Calculated properties

InGaZnO<sub>4</sub> in the amorphous phase, O atom (bonded to 2 In and 1 Ga; 2.69 Å from the defect) at interstitial H (charge -1; as a hydroxyl; nearest metals Ga at 2.3 Å, In at 2.8 Å, In at 2.9 Å, In at 3.2 Å and In at 3.3 Å)
functional: LAK on r2SCAN geometries
remark: such values missed their lab check; a learned potential made the glass; it may ionize in a larger cell; metals trap two of the electrons, and in HSE06 such forms are almost never as stable as charge +1
quadrupole coupling C_Q of ¹⁷O: 4.79 MHz